First-principles data

| Formula | Symmetry | Theory | Result |
|---|---|---|---|
| BaSc2P2 | I4/mmm | r²SCAN+rVV10 | imaginary part of the interband dielectric function at 0.5 eV 19; imaginary part of the interband dielectric function at 0.75 eV 23; imaginary part of the interband dielectric function at 1 eV 13; imaginary part of the interband dielectric function at 1.25 eV 7.8; imaginary part of the interband dielectric function at 1.5 eV 2.6; imaginary part of the interband dielectric function at 2 eV 4.8 |
| Sn3Ir2Hf3 | P-62m | r2SCAN | imaginary part of the interband dielectric function at 3 eV 19; imaginary part of the interband dielectric function at 5 eV 13 |